Simulation summary

| Formula | Space group | Case | Method | Remark | Result |
|---|---|---|---|---|---|
| TeO₂ (tellurium dioxide) | Ima2 | (100) facet, 10.4 Å film | r2SCAN | doubtful: the cells may differ in a second way, such as a distortion that only some of them made, so their differences needn't come from the stated change | ionization energy 7.07 eV |
| BaLi₂SiSSe₃ | Cm | Se-site Sb (SbSe) (site 1 of 2), 1 in 12 | r²SCANh | - | theoretical widest gap near the Fermi level 1.210 eV; theoretical gap between filled and empty levels 1.010 eV; net spin moment of the cell 1 μB; largest spin moment on one atom 0.278 μB |